According to LAK on r2SCAN geometries, a Ga atom (bonded to 5 O at 1.84 to 2.03 Å) in amorphous In-Ga-Zn oxide (In:Ga:Zn = 1:4:1) (defect-free, quenched sample 4) (remark: such values missed their lab check; a learned potential made the glass) has a quadrupole interaction constant C_Q of the ⁷¹Ga nucleus of -8.3 MHz.
According to LAK on r2SCAN geometries, a Ga atom (with a share of the trapped electrons; neighbours O at 1.88, 1.91 and 1.93 Å; nearest metal In at 2.96 Å; 1.59 Å from the defect) at an O vacancy (charge 0; the missing O was bonded to 3 In and 1 Ga; nearest metals Ga at 1.6 Å, In at 2.0 Å, In at 2.6 Å, In at 2.6 Å and In at 3.6 Å) in amorphous phase of In-Ga-Zn-O with 3:2:1 cation stoichiometry (remark: such values missed their lab check; a learned potential made the glass; the sign means little, as η is near 1) has a quadrupole interaction constant C_Q of the ⁷¹Ga nucleus of -17.5 MHz and an electric-field-gradient (EFG) asymmetry η of 0.94.
According to r²SCAN, a Ga atom (neighbours O at 1.81, 1.83 and 1.88 Å; H at 1.56 Å; nearest metal Ga at 2.78 Å; 1.56 Å from the defect) at interstitial H (charge -1; as H on metal; nearest metals Ga at 1.6 Å, Ga at 2.3 Å, Ga at 2.5 Å, Ga at 2.7 Å and Ga at 3.0 Å) in amorphous phase of In-Ga-Zn-O with 2:3:1 cation stoichiometry (remark: such values missed their lab check; a learned potential made the glass; usually not the lowest form at this charge) has a quadrupole interaction constant C_Q of the ⁷¹Ga nucleus of -17.8 MHz and an electric-field-gradient (EFG) asymmetry η of 0.57.
According to r²SCAN, a Ga atom (bonded to 4 O; 3.97 Å from the defect) at interstitial H (charge -1; as a hydroxyl; nearest metals Ga at 2.4 Å, Zn at 2.5 Å, Zn at 3.1 Å, Ga at 3.1 Å and Zn at 3.2 Å) in amorphous Ga-Zn oxide (Ga:Zn = 2:1) (remark: such values missed their lab check; a learned potential made the glass; it may ionize in a larger cell; metals trap two of the electrons) has a quadrupole interaction constant C_Q of the ⁷¹Ga nucleus of 20.6 MHz and an electric-field-gradient (EFG) asymmetry η of 0.38.
At the r²SCAN level, a Ga atom (bonded to 5 O; 3.26 Å from the defect) at interstitial H (charge -1; as H on metal; nearest metals Ga at 1.6 Å, Zn at 1.8 Å, Ga at 3.1 Å, In at 3.2 Å and Ga at 3.3 Å) in amorphous phase of In-Ga-Zn-O with 1:3:2 cation stoichiometry (remark: such values missed their lab check; a learned potential made the glass; usually not the lowest form at this charge; the sign means little, as η is near 1) shows a quadrupole interaction constant C_Q of the ⁷¹Ga nucleus of -18.9 MHz and an electric-field-gradient (EFG) asymmetry η of 0.99.
According to r²SCAN, a Ga atom (bonded to 5 O; 3.81 Å from the defect) at an O vacancy holding one H (charge +1; as H on metal; the missing O was bonded to 1 In and 3 Ga; nearest metals Ga at 1.9 Å, Ga at 1.9 Å, Ga at 2.4 Å, In at 2.7 Å and Ga at 3.2 Å) in In-Ga-O in the amorphous phase (In:Ga at. ratio 1:2) (remark: such values missed their lab check; a learned potential made the glass) has a quadrupole interaction constant C_Q of the ⁷¹Ga nucleus of -22.2 MHz and an electric-field-gradient (EFG) asymmetry η of 0.45.
At the r²SCAN level, a Ga atom (bonded to 4 O; 3.98 Å from the defect) at an O vacancy (charge 0; the missing O was bonded to 3 Ga; nearest metals Ga at 1.6 Å, Ga at 1.8 Å, Ga at 2.1 Å, Ga at 3.1 Å and Ga at 3.3 Å) in a-Ga$_2$O$_3$ (remark: such values missed their lab check; a learned potential made the glass) shows a quadrupole interaction constant C_Q of the ⁷¹Ga nucleus of -17.1 MHz and an electric-field-gradient (EFG) asymmetry η of 0.75.
According to HSE06 on r2SCAN geometries, a Ga atom (bonded to 5 O; 2.27 Å from the defect) at interstitial H (charge +1; as a hydroxyl; nearest metals Zn at 2.2 Å, Ga at 2.3 Å, Zn at 2.4 Å, Zn at 2.6 Å and Ga at 2.6 Å) in amorphous Ga-Zn oxide (Ga:Zn = 1:1) (remark: such values missed their lab check; a learned potential made the glass) has a quadrupole interaction constant C_Q of the ⁷¹Ga nucleus of -10.7 MHz.
According to LAK on r2SCAN geometries, a Ga atom (bonded to 4 O at 1.81 to 1.85 Å) in Ga-Zn-O in the amorphous phase (Ga:Zn at. ratio 1:5) (no defects, quench #6) (remark: such values missed their lab check; a learned potential made the glass) has a quadrupole interaction constant C_Q of the ⁷¹Ga nucleus of 6.6 MHz.
At the r²SCAN level, a Ga atom (bonded to 4 O; 3.26 Å from the defect) at interstitial H (charge -1; as a hydroxyl; nearest metals Ga at 2.4 Å, Ga at 2.5 Å, Ga at 2.6 Å, Ga at 3.1 Å and Ga at 3.2 Å) in Ga-Zn-O in the amorphous phase (Ga:Zn at. ratio 5:1) (remark: such values missed their lab check; a learned potential made the glass; metals trap two of the electrons; includes a lasting rearrangement of the glass) shows a quadrupole interaction constant C_Q of the ⁷¹Ga nucleus of 19.9 MHz and an electric-field-gradient (EFG) asymmetry η of 0.48.
According to LAK on r2SCAN geometries, a Ga atom (bonded to 4 O; 3.81 Å from the defect) at an O vacancy (charge 0; the missing O was bonded to 3 In and 1 Zn; nearest metals In at 1.7 Å, Zn at 1.8 Å, In at 2.1 Å, In at 2.6 Å and Zn at 3.5 Å) in amorphous phase of In-Ga-Zn-O with 2:1:2 cation stoichiometry (remark: such values missed their lab check; a learned potential made the glass) has a quadrupole interaction constant C_Q of the ⁷¹Ga nucleus of -16.4 MHz.
According to HSE06 on r2SCAN geometries, a Ga atom (bonded to 4 O; 3.09 Å from the defect) at an O vacancy with one H 4.0 Å away (charge -1; as H on metal; the missing O was bonded to 1 Ga and 2 Zn; the metals nearest to the vacant site are Zn at 1.4 Å, Zn at 1.7 Å, Ga at 2.1 Å, Ga at 3.1 Å and Zn at 3.2 Å) in Ga-Zn-O in the amorphous phase (Ga:Zn at. ratio 1:2) (remark: such values missed their lab check; a learned potential made the glass; metals trap two of the electrons, and in HSE06 such forms are almost never as stable as charge +1) has a quadrupole interaction constant C_Q of the ⁷¹Ga nucleus of -4.9 MHz.
At the HSE06 on r2SCAN geometries level, a Ga atom (bonded to 4 O; 3.85 Å from the defect) at an O vacancy with one H 3.0 Å away (charge -1; as H on metal; the missing O was bonded to 1 In and 2 Zn; the metals nearest to the vacant site are In at 1.5 Å, Zn at 1.7 Å, Zn at 2.6 Å, Ga at 3.1 Å and Zn at 3.1 Å) in amorphous In-Ga-Zn oxide (In:Ga:Zn = 1:1:4) (remark: such values missed their lab check; a learned potential made the glass; metals trap two of the electrons, and in HSE06 such forms are almost never as stable as charge +1) shows a quadrupole interaction constant C_Q of the ⁷¹Ga nucleus of 12.3 MHz.
At the HSE06 on r2SCAN geometries level, a Ga atom (bonded to 5 O; 3.78 Å from the defect) at an O vacancy holding one H (charge -1; as H on metal; the missing O was bonded to 1 In and 2 Ga; nearest metals Ga at 1.3 Å, Ga at 1.8 Å, In at 2.4 Å, Ga at 3.1 Å and Ga at 3.6 Å) in amorphous In-Ga oxide (In:Ga = 1:5) (remark: such values missed their lab check; a learned potential made the glass; the structure isn't a minimum in HSE06; it may ionize in a larger cell; metals trap two of the electrons, and in HSE06 such forms are almost never as stable as charge +1) shows a quadrupole interaction constant C_Q of the ⁷¹Ga nucleus of 9.8 MHz.
According to r2SCAN with semicore states, a Ga atom (bonded to 4 O at 1.81 to 1.96 Å) in amorphous In-Ga oxide (In:Ga = 3:1) (defect-free, quenched sample 8) (remark: such values missed their lab check; a learned potential made the glass) has a quadrupole interaction constant C_Q of the ⁷¹Ga nucleus of 30.1 MHz.
According to LAK on r2SCAN geometries, a Ga atom (neighbours O at 1.87, 1.89, 1.90 and 1.93 Å; H at 1.86 Å; nearest metal In at 3.12 Å; 1.86 Å from the defect) at an O vacancy holding one H (charge -1; as H on metal; the missing O was bonded to 2 In and 1 Ga; nearest metals Ga at 1.9 Å, In at 2.1 Å, In at 2.3 Å, In at 3.2 Å and Ga at 3.3 Å) in In-Ga-O in the amorphous phase (In:Ga at. ratio 2:1) (remark: such values missed their lab check; a learned potential made the glass; metals trap two of the electrons, and in HSE06 such forms are almost never as stable as charge +1; the sign means little, as η is near 1) has a quadrupole interaction constant C_Q of the ⁷¹Ga nucleus of 9.6 MHz and an electric-field-gradient (EFG) asymmetry η of 0.98.
According to LAK on r2SCAN geometries, a Ga atom (bonded to 4 O; 3.66 Å from the defect) at an O vacancy with one H 2.4 Å away (charge -1; as H on metal; the missing O was bonded to 3 In and 1 Ga; the metals nearest to the vacant site are Ga at 1.4 Å, In at 1.9 Å, In at 2.1 Å, In at 2.5 Å and Ga at 3.4 Å) in a-InGaZnO$_4$ (remark: such values missed their lab check; a learned potential made the glass; it may ionize in a larger cell; metals trap two of the electrons, and in HSE06 such forms are almost never as stable as charge +1) has a quadrupole interaction constant C_Q of the ⁷¹Ga nucleus of 22.3 MHz.
According to HSE06 on r2SCAN geometries, a Ga atom (bonded to 5 O; 3.14 Å from the defect) at interstitial H (charge -1; as H on metal; nearest metals Ga at 1.5 Å, Zn at 2.3 Å, Ga at 3.1 Å, Ga at 3.2 Å and Ga at 3.2 Å) in amorphous phase of In-Ga-Zn-O with 1:2:1 cation stoichiometry (remark: such values missed their lab check; a learned potential made the glass; usually not the lowest form at this charge) has a quadrupole interaction constant C_Q of the ⁷¹Ga nucleus of 11.5 MHz.
According to r²SCAN, a Ga atom (bonded to 4 O; 3.62 Å from the defect) at an O vacancy (charge 0; the missing O was bonded to 3 In and 1 Zn; nearest metals Zn at 1.7 Å, In at 2.0 Å, In at 2.2 Å, In at 2.8 Å and Zn at 3.0 Å) in amorphous phase of In-Ga-Zn-O with 5:1:3 cation stoichiometry (remark: such values missed their lab check; a learned potential made the glass; it may ionize in a larger cell) has a quadrupole interaction constant C_Q of the ⁷¹Ga nucleus of -20.8 MHz and an electric-field-gradient (EFG) asymmetry η of 0.66.
According to r2SCAN with semicore states, a Ga atom (bonded to 5 O at 1.86 to 2.17 Å) in In-Ga-O in the amorphous phase (In:Ga at. ratio 1:1) (no defects, quench #8) (remark: such values missed their lab check; a learned potential made the glass) has a quadrupole interaction constant C_Q of the ⁷¹Ga nucleus of -16.6 MHz.
According to HSE06 on r2SCAN geometries, a Ga atom (bonded to 4 O; 3.82 Å from the defect) at an O vacancy holding one H (charge -1; as H on metal; the missing O was bonded to 1 Ga and 2 Zn; nearest metals Zn at 1.6 Å, Ga at 1.6 Å, Zn at 2.6 Å, Zn at 2.7 Å and Zn at 3.4 Å) in amorphous In-Ga-Zn oxide (In:Ga:Zn = 2:1:1) (remark: such values missed their lab check; a learned potential made the glass; it may ionize in a larger cell; metals trap two of the electrons, and in HSE06 such forms are almost never as stable as charge +1) has a quadrupole interaction constant C_Q of the ⁷¹Ga nucleus of -13.1 MHz.
According to r²SCAN, a Ga atom (neighbours O at 1.80, 1.80 and 1.80 Å; H at 1.68 Å; nearest metal Ga at 3.03 Å; 1.68 Å from the defect) at an O vacancy holding one H (charge +1; as H on metal; the missing O was bonded to 2 Ga and 1 Zn; nearest metals Ga at 1.8 Å, Ga at 1.8 Å, Zn at 2.6 Å, Zn at 3.2 Å and Ga at 3.4 Å) in amorphous phase of In-Ga-Zn-O with 1:3:6 cation stoichiometry (remark: such values missed their lab check; a learned potential made the glass) has a quadrupole interaction constant C_Q of the ⁷¹Ga nucleus of 18.3 MHz and an electric-field-gradient (EFG) asymmetry η of 0.25.
According to r2SCAN with semicore states, a Ga atom (bonded to 4 O at 1.82 to 1.89 Å) (the higher in coupling of 2 such) in amorphous In-Ga-Zn oxide (In:Ga:Zn = 3:1:1) (defect-free, quenched sample 8) (remark: such values missed their lab check; a learned potential made the glass) has a quadrupole interaction constant C_Q of the ⁷¹Ga nucleus of 15.9 MHz.
According to r²SCAN, a Ga atom (bonded to 4 O; 3.76 Å from the defect) at two interstitial H from a split H2 (charge 0; as one H on metal and a hydroxyl; the metals nearest to either H are Zn at 1.6 Å, Zn at 1.9 Å, Ga at 2.3 Å, Zn at 2.5 Å and In at 2.7 Å) in amorphous phase of In-Ga-Zn-O with 3:1:2 cation stoichiometry (remark: such values missed their lab check; a learned potential made the glass; includes a lasting rearrangement of the glass) has a quadrupole interaction constant C_Q of the ⁷¹Ga nucleus of -15.2 MHz and an electric-field-gradient (EFG) asymmetry η of 0.89.
According to HSE06 on r2SCAN geometries, a Ga atom (bonded to 5 O; to 4 O without the defect; 3.48 Å from the defect) at an O vacancy (charge 0; the missing O was bonded to 4 Zn; nearest metals Zn at 1.6 Å, Zn at 1.6 Å, Zn at 1.7 Å, Zn at 2.1 Å and Ga at 3.5 Å) in amorphous phase of In-Ga-Zn-O with 5:1:6 cation stoichiometry (remark: such values missed their lab check; a learned potential made the glass; the sign means little, as η is near 1) has a quadrupole interaction constant C_Q of the ⁷¹Ga nucleus of -13.9 MHz.
According to HSE06 on r2SCAN geometries, a Ga atom (bonded to 4 O; 3.47 Å from the defect) at interstitial H (charge -1; as H on metal; nearest metals Zn at 1.7 Å, In at 1.9 Å, Zn at 2.9 Å, Zn at 3.4 Å and Ga at 3.5 Å) in amorphous phase of In-Ga-Zn-O with 2:1:3 cation stoichiometry (remark: such values missed their lab check; a learned potential made the glass; usually not the lowest form at this charge; includes a lasting rearrangement of the glass) has a quadrupole interaction constant C_Q of the ⁷¹Ga nucleus of -9.0 MHz.